Simulation summary

Ti2AlN (0001) [P63/mmc] on Nd2O2Se (0001) [P-3m1] | r2SCAN+rVV10 (remark: this method failed a lab check: work of separation) | W_sep: 2.44 J m⁻²